Relaxed structures from a DFT study of S on N's site next to S on N's site in AlN (P63mc)

They can include metastable forms, forms that only their symmetry keeps from distorting, and reference structures, such as a clean host or a free molecule. Many lattices were held, and may come from another functional. Learned potentials proposed many of the starting structures, and made any amorphous part.

A supercell with the defect (80 Al, 78 N and 2 S atoms, charge -1, net moment 1 μB), relaxed in HSE06:
160
Lattice="-12.4285 0 0 6.2142 -5.3817 9.9579 -1.5536 13.4542 0" pbc="T T T"
Al -12.413 1.811 0.017
Al -6.218 1.792 0.01
Al -3.127 1.809 0.04
Al -4.669 4.494 0.008
Al -1.561 4.491 0.004
Al -3.121 7.172 0.005
Al -4.664 9.844 0.025
Al -1.556 9.85 0.027
Al -12.406 12.56 0.023
Al -9.328 12.557 0.038
Al -6.244 12.555 0.063
N -10.865 4.448 1.833
N -7.769 4.438 1.836
N -9.283 7.195 1.803
N -0.032 7.194 1.831
N -10.903 9.878 1.846
N -10.872 -0.893 1.915
N -7.766 -0.911 1.935
N -4.672 -0.899 1.949
N -1.546 -0.883 1.901
N -9.315 1.772 1.895
N -6.214 1.782 1.907
N -3.119 1.8 1.925
N 0.005 1.799 1.909
N -4.673 4.494 1.905
N -1.558 4.489 1.902
N -6.207 7.168 1.869
N -3.121 7.173 1.901
N -7.754 9.863 1.876
N -4.625 9.868 1.89
N -1.558 9.865 1.91
Al -10.866 6.284 2.138
Al -7.746 6.234 2.407
Al -9.337 9.004 2.414
Al -10.874 0.897 2.494
Al -7.762 0.879 2.501
Al -4.667 0.89 2.514
Al -1.554 0.904 2.488
Al -9.309 3.567 2.461
Al -6.219 3.578 2.489
Al -3.123 3.598 2.494
Al 0.001 3.592 2.473
Al -4.685 6.292 2.528
Al -1.567 6.287 2.476
Al -6.183 8.975 2.454
Al -3.105 8.964 2.508
Al 0 8.981 2.474
Al -7.766 11.625 2.54
Al -10.878 11.654 2.499
Al -4.651 11.657 2.484
Al -1.555 11.667 2.485
N -7.688 6.118 4.24
N -9.408 9.117 4.25
N -6.054 9.051 4.292
N -6.194 -1.851 4.433
N -9.344 -1.765 4.396
N -3.077 -1.768 4.391
N -0.007 -1.763 4.387
N -7.748 0.856 4.398
N -4.657 0.878 4.405
N -1.566 0.911 4.388
N 1.542 0.906 4.395
N -9.296 3.5 4.359
N -6.202 3.54 4.387
N -3.133 3.593 4.378
N -0.024 3.562 4.367
N -4.706 6.308 4.418
N -1.605 6.286 4.368
S 1.634 6.332 4.359
N -3.066 8.971 4.405
N -0.042 9.034 4.37
Al -7.759 4.437 4.947
Al -8.79 7.477 4.884
Al -7.745 -0.949 4.978
Al -4.658 -0.928 4.975
Al -1.554 -0.873 4.974
Al 1.545 -0.881 4.978
Al -9.298 1.732 4.977
Al -6.205 1.763 4.98
Al -3.121 1.801 4.973
Al -0.024 1.783 4.986
Al 1.573 4.226 5.041
Al -4.688 4.511 4.971
Al -1.579 4.485 4.955
Al -3.161 7.176 4.998
Al -6.336 7.301 5.021
Al -0.228 7.325 5.049
Al -7.707 9.691 5.023
Al -4.603 9.894 4.968
Al -1.568 9.916 4.99
Al 1.53 9.895 4.964
N -1.621 4.449 6.822
N -3.096 -3.603 6.877
N -0.006 -3.559 6.89
N 3.085 -3.526 6.885
N -7.772 -0.897 6.885
N -4.64 -0.891 6.886
N -1.553 -0.895 6.872
N 1.536 -0.869 6.877
N -6.208 1.763 6.887
N -3.115 1.781 6.878
N -0.019 1.809 6.88
N 3.117 1.772 6.873
N 1.571 4.348 6.87
N -7.738 4.438 6.863
N -4.672 4.474 6.875
N -3.076 7.159 6.895
N -0.103 7.267 6.875
N -6.184 -3.515 6.959
S 2.965 7.095 6.978
N -6.127 7.154 6.955
Al -3.097 -1.813 7.445
Al -1.551 0.895 7.448
Al -6.196 3.553 7.446
Al -3.128 3.577 7.436
Al -0.003 -1.778 7.468
Al -6.198 -1.747 7.473
Al 3.083 -1.744 7.473
Al -7.774 0.884 7.461
Al -4.65 0.886 7.463
Al 1.538 0.922 7.462
Al -0.053 3.632 7.51
Al 3.133 3.56 7.48
Al -1.531 6.219 7.522
Al -4.598 6.266 7.486
Al -6.216 8.958 7.481
Al -3.096 8.952 7.472
Al -0.008 9.009 7.499
Al 1.1 6.022 7.646
Al -7.549 6.16 7.561
Al 3.112 9.218 7.57
N -3.102 -1.816 9.338
N -1.544 0.874 9.338
N -6.221 3.593 9.338
N -3.104 3.603 9.332
N -4.66 -4.484 9.39
N -1.549 -4.491 9.379
N 1.555 -4.484 9.397
N 4.655 -4.441 9.43
N -6.225 -1.775 9.375
N 0.011 -1.8 9.361
N 3.099 -1.785 9.379
N -4.659 0.897 9.385
N 1.556 0.892 9.356
N 4.643 0.894 9.356
N -0.007 3.55 9.407
N 3.114 3.581 9.371
N -7.739 6.26 9.423
N -4.648 6.279 9.386
N -1.583 6.292 9.422
N 1.524 6.269 9.479
Al -4.65 -0.929 9.904
Al -1.553 -0.921 9.918
Al -6.246 1.808 9.9
Al -3.069 1.814 9.884
Al -4.665 4.488 9.927
Al -3.1 -3.601 9.955
Al 0.003 1.771 9.952
Al -1.543 4.492 9.956
Al 3.102 7.177 9.952
